Simulation summary

* short-circuited CoAl(110)/ZrO$_2$(001)/CoAl(110) capacitor with a ferroelectric Pca2_1 film, 8 cation planes thick, CsCl-type CoAl strained to fit the film, abrupt single-domain model, polarization counted from cubic fluorite, polarized from bottom to top, with one O moved from the film's outermost layer into the electrode at the bottom interface, one per 80 Å², neutral cell: r²SCAN+rVV10 (remark: not checked against measurements; the electrode is strained by up to 6.5%) net electrons gained by the bottom electrode's host atoms from the defect (QTAIM) -0.34, defect-induced Bader electron gain of the top electrode's own atoms 0.11, Bader charge, displaced O atom -1.39 e, z-depth of the moved O relative to the electrode's first metal plane (positive into the electrode) 0.73 Å
* adsorbate-free Cu (111) facet, O atom (bonded to C; O-C 1.14 Å) of intact adsorbed Ni(CO)4, adsorbed at a surface density of 1.14 × 10¹⁴ per cm²: r²SCAN ΔSCF on r²SCAN+rVV10 geometries (remark: not checked against measurements; a charge-transfer final state, so the main line may lie higher) BE(O 1s) + Φ(adsorbate-free surface) − BE(O 1s, O bonded to C in Ni(CO)$_4$ gas) -1.93 eV, O 1s BE shift due to final-state effects, referenced to O bound to C in Ni(CO)$_4$ vapor (WF of the adsorbate-free surface added to the BE) -2.50 eV
* MgO(111) surface carrying 13.1 bridging OH groups per nm², band of the O-H stretch of weakly hydrogen-bonded OH bonded to Hf and three Mg (the lower in wavenumber of 2 such; one mode per cell) at the reacting site after the step O-H* + Hf(NMe2)4 → O-Hf(NMe2)3* + HNMe2, lateral cell size 0.9 nm²: PBEsol (remark: the product may have lower forms) mean bond distance of the stretching bonds 0.978 Å
* a-InGaZnO (In:Ga:Zn = 1:4:1), O atom (bonded to 3 Ga at 1.85 to 2.16 Å), pristine, quenched model 5: LAK on r²SCAN geometries (remark: such values missed their lab check; a learned potential made the glass) electric quadrupole coupling constant C_Q of the O-17 nucleus -5.69 MHz
* β-Ga$_2$O$_3$ [C2/m], potassium on the gallium site (K$_{Ga}$), +2 charge state, total spin 2, Ga site with 4 bonds to O averaging 1.84 Å, approximate point group C1: PBEsol on HSE06 geometries (remark: a lower, rearranged state exists; the ground state is unsure) total spin population on the Ga atoms -0.05 electrons, total spin population on the K atoms 0.08 electrons, total spin population on the O atoms 3.97 electrons
* antipolar orthorhombic (Pbca) Hf0.75Zr0.25O2 with Ba on 6.25% of the cation sites and compensating vacancies on 3.12% of the O sites, stress-free, one quasi-random Hf23Zr7Ba2O62 cell: HSE06 on r²SCAN+rVV10 geometries (remark: not checked against measurements) ΔE$_{HOMO}$ relative to the polar Pca2_1 phase, aligned at the anions -0.12 eV, CBO with respect to the polar Pca21 phase, aligned at the anions 0.22 eV
* reaction Ir(C2H4)2(acac)* → Ir(C2H4)(acac)* + C2H4* on Ir(211) precovered with 2.2 B per nm², 1.82 nm² cell, acac: acetylacetonate: harmonic transition-state theory on optB88-vdW//rev-vdW-DF2 (remark: the same calculation in rev-vdW-DF2 missed its lab check on clean surfaces' barriers; DFT didn't follow the whole path; may be too fast, as any rise to the separated fragments isn't counted) log10 of the reactive sticking coefficient at 300 °C 0.0
* reaction Ti(CH3)2(Cp)* → Ti(CH3)2* + (Cp)* on N/Ti-terminated TiN(100): optB88-vdW//rev-vdW-DF2 (remark: the same calculation in rev-vdW-DF2 missed its lab check; the saddle has no imaginary mode on a rigid slab) forward barrier E$_a$,fwd, referenced to the adsorbed reactant 1.61 eV
* α-quartz SiO2(0001) with 9.7 geminal silanols per nm², ordered monolayer of the aminosilane C11H19NSi (O-H* + R-SiMe2(NMe2) → O-SiMe2R* + HNMe2, R = benzyl), 1.95 molecules per nm², 2 per cell: r²SCAN+rVV10 on rev-vdW-DF2 geometries (remark: not checked against measurements) average reaction energy per adsorbate (uncoated surface and gas as reference, negative = favourable) -0.93 eV
* Al(CH$_3$)$_2$Cl adsorbed on the Al/Ir-terminated (110) surface of IrAl precovered with Al at 3.9 nm⁻², simulation cell of 1.02 nm² in the surface plane: RPBE//rev-vdW-DF2 (remark: the same calculation in rev-vdW-DF2 missed its lab check on clean surfaces; it may split as it lands) adsorption energy, with more negative values meaning stronger binding -1.28 eV, adsorption energy relative to that on the clean surface (positive = destabilized) -0.41 eV
* a free-standing (001) film of 6 cation layers cut from monoclinic (P21/c) Hf0.5Zr0.5O2, Hf and Zr in alternate planes, 2×1 cell, bare, doped with 2 Dy for Hf and 1 O vacancy per 53 Å² cell, dopants in the second cation layer at the face with the lower vacuum level before doping: r²SCAN on r²SCAN+rVV10 geometries (remark: not checked against measurements) solution energy per Dy, taking up bixbyite Dy$_2$O$_3$ and giving off monoclinic HfO$_2$ 0.501 eV per Dy, doping-induced change in the vacuum-level step (face with the higher undoped vacuum level minus face with the lower) -0.62 eV
* SiH$_3$CH$_3$* splitting into CH$_3$* and SiH$_3$* on the (112) facet of tetragonal WSi$_2$, Si-terminated, with 18.5 W per nm² preadsorbed, simulation cell of 1.24 nm² in the surface plane: r²SCAN+rVV10//rev-vdW-DF2 (remark: not checked against measurements; an adsorbed state may be short-lived; it may split as it lands; the layer is metastable) reaction energy relative to isolated adsorbed species, without coadsorbate interactions -1.11 eV
* the reaction CH3CH(CH3)OH* → CH3CH(CH3)O* + H* on Ru(0001) precovered with 2.0 CH2CHCHCH2 per nm², 1.02 nm² cell: harmonic transition-state theory on rev-vdW-DF2 (remark: this method missed its lab check on clean surfaces' barriers; any barrier to entering the layer is left out; may be too fast, as any rise to the separated fragments isn't counted) log10 of the reactive sticking coefficient at 300 °C, neglecting site blocking by the layer -0.9
* gaseous Cu(C14H20O2)2 (C14H20O2 has SMILES CC(C)(C)C1=CC=C(C(C)(C)C)C(=O)C1=O), from the crystal structure (P21/c, Z = 2, primitive cell): r²SCAN on an unrelaxed geometry taken from a crystal relative energy of the S = 3/2 state with respect to the S = 1/2 state 3.0 kJ/mol
* bixbyite In2O3 [Ia-3], Ga on In's site next to Mg on In's site, charge 0, spin 1/2, on the In site with 6 O at a mean 2.18 Å and the In site with 6 O at a mean 2.19 Å, about C1 symmetry: PBEsol on HSE06 geometries (remark: a lower, rearranged state exists) total spin population on the Ga atoms -0.01 electrons, total spin population on the In atoms -0.01 electrons, total spin population on the Mg atoms -0.01 electrons, total spin population on the O atoms 1.02 electrons
* Mn substituted on the Co site at the CoSi$_2$ (fluorite) Σ9 (221)[1$\bar{1}$0] symmetric tilt boundary, number of solute atoms per unit GB area = 0.79 nm⁻²: LDA + Landauer transport (remark: the same calculation in r2SCAN missed its lab check on pure metals' clean boundaries; a lower, rearranged form isn't counted; what a magnetic solute adds depends strongly on the functional; the functionals differ on the solute's moment; may not be converged; its magnetic state is unsure) RA of the spin-up channel alone 3.35 fΩ m², spin-down RA product 3.35 fΩ m²
* diamond cubic Si [Fd-3m], Ga on Si's site next to interstitial Mn, charge 0, spin 2, about Cs symmetry, nucleus: Ga with 4 Si at 2.34 to 2.47 Å and 1 Mn at 2.49 Å, part of the defect, 2.49 Å from the atom with the most spin: PBEsol on HSE06 geometries net unpaired spin inside the atomic Voronoi polyhedron 0.079 electrons
* wurtzite AlN, platinum on the aluminum site (Pt$_{Al}$), overall spin moment 1 μB when the defect charge is -2, 0 μB when it is -3: DD-r²SCAN ε(-2/-3) − E$_v$ 4.83 eV, E$_c$ − ε(-2/-3) 1.81 eV
* monoclinic ZrO2 [P21/c], Hf on Zr's site next to interstitial O, charge +1, spin 1/2, about C1 symmetry, nucleus: Zr with 7 O at 2.07 to 2.27 Å, 3.23 Å from the atom with the most spin: PBEsol on HSE06 geometries (remark: this charge is never the stable one; the isotropic part lacks core polarization) Zr-91 spin-dipolar hyperfine constant A$_{dip}$ (A∥ = A$_{iso}$ + 2A_dip) -0.56 MHz
* ordered Ga$_{0.5}$Al$_{0.5}$Sb [P$\bar{4}$m2], arsenic on the aluminum site (As$_{Al}$), chemically ordered alloy, growth conditions giving the lowest formation energy, Δμ(As) = -0.74 eV, Δμ(Al) = -0.48 eV with respect to elemental As and Al: r²SCAN+rVV10 with HSE06 band edges (remark: not checked against measurements) defect formation energy ΔH$_D$,q (q = +2, E$_F$ = E$_V$) 1.26 eV, defect formation energy ΔH$_D$,q (q = +1, E$_F$ = E$_V$) 1.47 eV, defect formation energy ΔH$_D$,q (q = 0, E$_F$ = E$_V$) 2.10 eV, defect formation energy ΔH$_D$,q (q = -1, E$_F$ = E$_V$) 3.60 eV, defect formation energy ΔH$_D$,q (q = -2, E$_F$ = E$_V$) 5.02 eV, ΔH$_f$ (E$_F$ = E$_{VBM}$ + E$_g$/2) 2.02 eV
* amorphous InZnO_x (In/Zn = 2/1), O atom (bonded to 2 In and 2 Zn; 3.98 Å from the defect) at interstitial H (charge -1; as a hydroxyl; nearest metals In at 2.4 Å, In at 2.5 Å, Zn at 2.6 Å, In at 2.7 Å and In at 2.8 Å): HSE06 on r²SCAN geometries (remark: such values missed their lab check; a learned potential made the glass; it may ionize in a larger cell; metals trap two of the electrons, and in HSE06 such forms are almost never as stable as charge +1; includes a lasting rearrangement of the glass) electric quadrupole coupling constant C_Q of the O-17 nucleus 2.52 MHz
* GeO2 [P42/mnm], (100) surface, rutile-type structure, 17.7 Å slab, relaxed in the 1×1 cell, cut between atomic planes 0.50 Å apart, with O outermost on both sides: r2SCAN (remark: may be a surface state) E$_{vac}$ − E$_{HOMO}$ 8.70 eV
* amorphous GaZnO_x (Ga/Zn = 1/2), O atom (bonded to 2 Ga and 2 Zn; 3.57 Å from the defect) at an O vacancy with one H 2.6 Å away (charge -1; as H on metal; the missing O was bonded to 4 Zn; the metals nearest to the vacant site are Zn at 1.5 Å, Zn at 1.6 Å, Zn at 1.8 Å, Zn at 2.1 Å and Zn at 3.5 Å): HSE06 on r²SCAN geometries (remark: such values missed their lab check; a learned potential made the glass; metals trap two of the electrons, and in HSE06 such forms are almost never as stable as charge +1) electric quadrupole coupling constant C_Q of the O-17 nucleus -3.52 MHz
* YAG (Y$_3$Al$_5$O$_{12}$), beryllium on the yttrium site (Be$_{Y}$), optimal growth conditions for doping, Be at -4.85 eV and Y at -8.32 eV on a chemical-potential scale where the pure elements are 0: r²SCAN with HSE06 band edges + a polaron self-interaction correction (remark: not checked against measurements) defect formation energy ΔH$_D$,q (q = 0, E$_F$ = E$_V$) 3.63 eV